InGaZnO4 (amorphous, quench rate = 3 K/ps), O atom (of a hydroxyl; neighbours Ga at 1.88 Å (which has 4 O), Zn at 2.09 Å (4 O), Zn at 2.39 Å (4 O); H at 0.974 Å; 0.97 Å from the defect) at interstitial H (charge +1; as a hydroxyl; nearest metals Zn at 2.6 Å, Ga at 2.6 Å, Zn at 2.7 Å, In at 2.8 Å and In at 3.2 Å) by r2SCAN with half a core hole (remark: such values missed their lab check; a learned potential made the glass; includes a lasting rearrangement of the glass) → shift of the onset of the O K-edge absorption (relative to the same atom without the defect) 1.97 eV, shift of the centroid of the O K-edge absorption (relative to the same atom without the defect) 1.20 eV
amorphous In-Zn oxide (In:Zn = 1:2), O atom (neighbours Zn at 1.97 Å (which has 4 O), Zn at 2.03 Å (4 O), In at 2.11 Å (5 O), In at 2.31 Å (6 O); 2.23 Å from the defect) at an O vacancy (charge +2; the missing O was bonded to 2 In and 2 Zn; nearest metals Zn at 1.7 Å, In at 2.2 Å, In at 2.3 Å, Zn at 2.9 Å and Zn at 3.2 Å) by r2SCAN with half a core hole (remark: such values missed their lab check; a learned potential made the glass) → shift of the onset of the O K-edge absorption (relative to the same atom without the defect) -0.11 eV, shift of the centroid of the O K-edge absorption (relative to the same atom without the defect) -0.20 eV